With r²SCAN on HSE06 geometries, we obtain for C on Si's site next to vanadium (V, which isn't a vacancy) on Si's site in 4H-SiC (space group P63mc) (4H polytype, charge -1, spin 1, on the quasi-cubic site of Si and the quasi-cubic site of Si, about C1 symmetry, nucleus: V with 4 C at 2.01 to 2.05 Å, part of the defect and with the most spin) a spin density integrated over the atom's Voronoi cell of 1.799 electrons.
With DD-PBE0 on HSE06 geometries, we obtain for Y$_\text{Hf}$–Li$_\text{i}$ in monoclinic hafnium oxide (charge -1, spin 1/2, about C1 symmetry, nucleus: Hf with 7 O at 2.05 to 2.26 Å, 5.62 Å from the atom with the most spin) (remark: this charge is never the stable one) a spin density integrated over the atom's Voronoi cell of 0.011 electrons.